When K2GaI5 in I4mm, no. 107 is calculated with r²SCAN+rVV10 shifted to the HSE06 gap, the RI at 589 nm (polarization ⊥ c) is 2.34 and the index of refraction along c at a wavelength of 589 nm is 2.00.
We ran r²SCAN on Zn7GaAl4 in P-3m1, no. 164 and found that its ħω_p (intraband, unscreened) is 9.70 eV, its lowest unscreened intraband plasma energy over electric-field directions is 9.29 eV, its energy of the lowest-lying plasmon is 13.93 eV, its LSPR quality factor −ε′/ε″ (λ = 633 nm) is 1.2, its α_s (opaque sample) is 13 % and its light transmittance τ_v of a 10 nm layer is 10 %.
We ran r²SCAN+rVV10 on Sr3La3MgTe8 in R-3m, no. 166 and found that its color coordinate L* is 55, its CIELAB red-green coordinate a* is -2, its CIE b* is -9 and its C* (CIELAB color) is 9.
We ran r²SCAN on LiTbCu2P2 in P-3m1 and found that its EFG V_zz (Li) is 0.02 ×10²¹ V/m², its EFG V_zz (Cu) is 3.67 ×10²¹ V/m², its (V_xx − V_yy)/V_zz at the Cu site is 0.00, its size of the Cu NMR quadrupolar coupling C_Q is 19.5 MHz, its highest nuclear quadrupole resonance frequency of copper is 9.76 MHz and its EFG V_zz (P) is -0.16 ×10²¹ V/m².
We ran HSE on (H3O)Al(H5O2)F5·2H2O in Pc, no. 7 and found that its calculated minimum direct band gap is 8.54 eV and its calculated band gap including spin-orbit coupling is 8.48 eV.
When HfTiIrPd in F-43m is calculated with r²SCAN, the reflectance at 450 nm is 26 %, the reflectance at 550 nm is 41 %, the reflectance at 633 nm is 53 % and the reflectance at 650 nm is 55 %.
When gold(I) fluoride in I41/amd, no. 141 is calculated with r²SCAN, the shortest Au–F distance is 2.07 Å.
We ran r²SCAN on LaCuGa2Si in Imm2, no. 44 and found that its density is 6.63 g/cc.